DFT results

Pm-3m AuZn(110) on I-42d AgGaTe2(110); r²SCAN+rVV10 (remark: this method failed a lab check: work of separation); W_sep: 0.92 J m-2
ScNi2 on ZnO(0001); DFT-r2SCAN; areal energy density of the interface: -2.98 J m-2
tetragonal InGaSb2(112) [zincblende (110)] covered by cubic HfO2(110); r²SCAN+rVV10; W_sep: 0.99 J m-2; shortest interatomic distance across the interface: 1.82 Å; interface dipole potential: -1.21 eV
tetragonal AgGaSe2(103) on top of chalcopyrite CuAlTe2(103); r²SCAN+rVV10 (remark: not checked against measurements); VBM of AgGaSe2 relative to CuAlTe2: -0.70 eV; CBM of AgGaSe2 relative to CuAlTe2: -1.45 eV
Ag(001)/LiGaO2(010) interface; r²SCAN+rVV10 (remark: this method failed a lab check: a work of adhesion's change between two substrates); W_sep: 0.91 J m-2; W_adh (upper limit 2 × metal surface energy): 0.91 J m-2; wetting angle θ: 107 deg
Pd(001)/La2SiO5(100) interface; r²SCAN+rVV10 with HSE06 band edges; n-type Schottky barrier height: 3.47 eV
interface of ZnTe with InAs, coherently strained to (110)-oriented GaSb; HSE06 with spin–orbit coupling (remark: this method failed a lab check: barrier for electrons); CBM of InAs relative to ZnTe: -1.569 eV
Sr–AlP(001) interface; DFT-r2SCAN; areal energy density of the interface: -1.12 J m-2
amorphous SiO2/largely crystalline HfO2 with a mixed oxide layer of 50% Sm and 50% Ti; DFT-r2SCAN (remark: a learned potential made the glass); Vth change: -0.202 V; added stack thickness Δt: 2.616 Å; energy relative to the crystalline oxide, normalised per cation: -0.127 eV
Hf2Ni–4H-SiC(0001) interface; DFT-r2SCAN; areal energy density of the interface: 0.60 J m-2
Ni2Ge–In2AsP(001) interface; DFT-r2SCAN; areal energy density of the interface: 0.89 J m-2
TiSi2(111) (Fddd) covered by hexagonal WC(10-11); r²SCAN+rVV10; W_sep: 3.78 J m-2; shortest interatomic distance across the interface: 1.94 Å; contact potential difference Φ(WC) − Φ(TiSi2): -0.38 eV
tetragonal TeO2(110) covered by tetragonal MoSi2(110); r²SCAN+rVV10; shortest interatomic distance across the interface: 1.70 Å; interface dipole potential: -0.03 eV
orthorhombic perovskite BaTiO3(100) covered by hexagonal CuAlO2(10-10); r²SCAN+rVV10; W_sep: 1.00 J m-2; shortest interatomic distance across the interface: 1.89 Å; interface dipole potential: 0.50 eV
a-Al0.6Si0.4O1.7–InAs interface; dielectric-dependent PBE0 (remark: a learned potential made the glass; this method failed its lab check); theoretical band gap of the dielectric: 8.140 eV
ZrGe2–ZnO(000-1) interface; DFT-r2SCAN; areal energy density of the interface: -2.49 J m-2
CuNb gate electrode on a-ZrO2; DFT-r2SCAN (remark: a learned potential made the glass); work function of the separated electrode: 4.019 eV; W_sep (unrelaxed): 2.164 J m-2
ZrS3 monolayer/RuO2(110) interface; r²SCAN+rVV10 with HSE06 band edges (remark: this method failed a lab check: a barrier's change between two contacts, against spectra); n-type Schottky barrier height: 0.808 eV; p-type Schottky barrier height: 1.216 eV
zinc-blende BN(100) on top of rhombohedral MgCN2(01-12); r²SCAN+rVV10 with HSE06 band edges; VBM of BN relative to MgCN2: 0.84 eV; CBM of BN relative to MgCN2: 1.61 eV
tetragonal MgF2(100) on top of tetragonal TeO2(101); r²SCAN+rVV10 with HSE06 band edges; VBM of MgF2 relative to TeO2: -3.93 eV; CBM of MgF2 relative to TeO2: 1.58 eV
Ru2Si–Si(001) interface, with segregated H; r²SCAN with HSE06 band edges (remark: this method failed its lab check); n-type Schottky barrier height: 0.66 eV; p-type Schottky barrier height: 0.46 eV
crystalline Mo3AlC4 gate electrode on a-Al2O3, with 7 O/nm² at the interface; DFT-r2SCAN (remark: a learned potential made the glass); work function of the separated electrode: 5.142 eV
Ge/Si0.75Ge0.25 on Si0.75Ge0.25(110); HSE06 with spin–orbit coupling; CBM of Si0.75Ge0.25 relative to Ge: -0.204 eV; VBM of Ge relative to Si0.75Ge0.25: 0.807 eV; theoretical band gap E_g of Ge: 0.432 eV; theoretical band gap E_g of Si0.75Ge0.25: 1.035 eV
Ir3Y gate electrode on a-HfO2; DFT-r2SCAN (remark: a learned potential made the glass); work function of the separated electrode: 3.116 eV; W_sep (unrelaxed): 3.347 J m-2
triclinic Bi4O7(010) covered by orthorhombic Cs2S3(110); r²SCAN+rVV10; W_sep: 0.49 J m-2; shortest interatomic distance across the interface: 2.83 Å; interface dipole potential: 0.08 eV
interface of La0.5Y0.5Al0.5Ga0.5O3 with LaAlO3, coherently strained to (001)-oriented La0.5Y0.5Al0.5Ga0.5O3; a dielectric-dependent hybrid with spin–orbit coupling (remark: this method failed a lab check: barrier for electrons); CBM of LaAlO3 relative to La0.5Y0.5Al0.5Ga0.5O3: -1.309 eV
tetragonal InGaP2(112) [zincblende (110)] on top of tetragonal ZnSnP2(110), lattice match 3; r²SCAN+rVV10 with HSE06 band edges (remark: not checked against measurements); VBM of InGaP2 relative to ZnSnP2: -0.02 eV; CBM of InGaP2 relative to ZnSnP2: 0.04 eV
hexagonal GaN(10-10) on top of orthorhombic ZnCl2(110); r²SCAN+rVV10 with HSE06 band edges; VBM of GaN relative to ZnCl2: 1.91 eV; CBM of GaN relative to ZnCl2: -0.46 eV
VIr3–ZnO(0001) interface; DFT-r2SCAN; areal energy density of the interface: 1.69 J m-2
Pd(111) on ZnO(11−20) (wurtzite structure); r²SCAN+rVV10 with HSE06 band edges; n-type Schottky barrier height: 0.57 eV; vs measured: Pd on ZnO: Schottky barrier for electrons = 0.65 eV (n-type)
orthorhombic Si2N2O(110) covered by tetragonal Nb4O5(100); r²SCAN+rVV10 (remark: this method failed a lab check: work of separation); W_sep: 2.94 J m-2
Nb3Mo gate electrode on a-HfO2; DFT-r2SCAN (remark: a learned potential made the glass; this method failed a lab check: effective work function on HfO₂); eWF: 3.753 eV